{"formula": "Y₃CTe", "sg": "Cmcm", "xc": "HISS", "density of states within about 0.2 eV of the Fermi level [states/eV per atom]": 0.481}
{"formula": "Ti₂Si (100)", "sg": "I4/mcm", "case": "12.2 Å slab", "xc": "HSE06", "density of states within about 0.2 eV of the Fermi level [states/eV per atom]": 0.457}
{"formula": "Hf₃Pd₅ (110)", "sg": "P4/mmm", "case": "12.0 Å slab", "xc": "r²SCAN+D3(BJ)-ATM", "density of states within about 0.2 eV of the Fermi level [states/eV per atom]": 0.526}
{"formula": "Ir₈Cu (110)", "sg": "I4/mmm", "case": "11.4 Å slab", "xc": "r²SCAN+SOC", "density of states within about 0.2 eV of the Fermi level [states/eV per atom]": 1.194}
{"formula": "ZrNb2N", "sg": "P4/nmm", "case": "(100) surface, 6.6 Å film", "xc": "LDA", "density of states within about 0.2 eV of the Fermi level [states/eV per atom]": 1.010}
{"formula": "Sc₂Sb (101)", "sg": "P4/nmm", "case": "7.3 Å slab", "xc": "r²SCAN", "density of states within about 0.2 eV of the Fermi level [states/eV per atom]": 0.945}
{"formula": "PtCuAl", "case": "(110)-cut slab, ca. 8 Å thick", "xc": "r²SCAN", "density of states within about 0.2 eV of the Fermi level [states/eV per atom]": 0.374}
{"formula": "ordered PdIn₀.₅Al₀.₅ (110)", "sg": "P4/mmm", "case": "8.6 Å slab", "xc": "MVS", "density of states within about 0.2 eV of the Fermi level [states/eV per atom]": 0.346}
{"formula": "Nb₂Te₃ (100)", "sg": "C2/m", "case": "12.4 Å slab", "xc": "HSE06", "density of states within about 0.2 eV of the Fermi level [states/eV per atom]": 0.293}
{"formula": "YFe2BSi", "sg": "I4mm", "case": "(100) surface, 7.4 Å film", "xc": "PBEsol", "density of states within about 0.2 eV of the Fermi level [states/eV per atom]": 0.661, "spin polarisation near the Fermi level [%]": -34.53, "largest spin moment on one atom [μB]": 1.865}
{"formula": "Zr4BTe4", "sg": "C2/m", "case": "(010) surface, 5.6 Å film", "xc": "N12", "density of states within about 0.2 eV of the Fermi level [states/eV per atom]": 0.466}
{"formula": "ZrTi₂In₅ (100)", "sg": "I4/mmm", "case": "10.6 Å slab", "xc": "r²SCAN", "density of states within about 0.2 eV of the Fermi level [states/eV per atom]": 0.767}
{"formula": "Mg₂AuAg", "case": "(110)-cut slab, ca. 9 Å thick", "xc": "PBEsol", "density of states within about 0.2 eV of the Fermi level [states/eV per atom]": 0.345}
{"formula": "Mg2PtAg3O6", "case": "(010) film, about 14 Å thick ({11-20} on the underlying hexagonal axes), with Ba for the outermost Mg", "xc": "r²SCAN", "density of states within about 0.2 eV of the Fermi level [states/eV per atom]": 0.555}
{"formula": "V₃W₃N₄ (110)", "sg": "P4mm", "case": "8.2 Å slab", "xc": "r²SCAN+SOC", "density of states within about 0.2 eV of the Fermi level [states/eV per atom]": 0.640}
{"formula": "Ni₃AgSn₃ (010)", "sg": "Cm", "case": "6.1 Å slab", "xc": "r²SCAN+rVV10", "density of states within about 0.2 eV of the Fermi level [states/eV per atom]": 0.533}
{"formula": "Sc₅Ag₄Al", "sg": "P4/mmm", "xc": "r²SCAN", "density of states within about 0.2 eV of the Fermi level [states/eV per atom]": 0.654}
{"formula": "MnPt₂Zn₈ (010)", "sg": "Immm", "case": "10.5 Å slab", "xc": "optB88-vdW", "remark": "not the ground state", "density of states within about 0.2 eV of the Fermi level [states/eV per atom]": 0.400, "largest spin moment on one atom [μB]": 3.772}
{"formula": "Y4SiAs2Se", "sg": "I-4m2", "case": "(100) surface, 8.6 Å film", "xc": "r²SCAN", "density of states within about 0.2 eV of the Fermi level [states/eV per atom]": 0.102}
{"formula": "FeAl5", "sg": "Pmma", "case": "(001) surface, 13.9 Å film", "xc": "r²SCAN+rVV10", "density of states within about 0.2 eV of the Fermi level [states/eV per atom]": 0.464}
{"formula": "Ti₆SnSb₂", "sg": "P-62m", "xc": "HSE06", "density of states within about 0.2 eV of the Fermi level [states/eV per atom]": 0.335}
{"formula": "MgYPt4Al2", "case": "(11-20) film, about 9 Å thick (on the ordered crystal's own axes), with Li for the outermost Mg", "xc": "PBEsol", "density of states within about 0.2 eV of the Fermi level [states/eV per atom]": 0.457}
{"formula": "CrFe₃Ir₄", "sg": "I4/mmm", "xc": "BEEF-vdW", "density of states within about 0.2 eV of the Fermi level [states/eV per atom]": 1.087, "spin polarisation near the Fermi level [%]": 2.24, "largest spin moment on one atom [μB]": 2.410}
{"formula": "Hf₅Pd₃ (110)", "sg": "P4/mmm", "case": "4.6 Å slab", "xc": "HSE06", "density of states within about 0.2 eV of the Fermi level [states/eV per atom]": 0.701}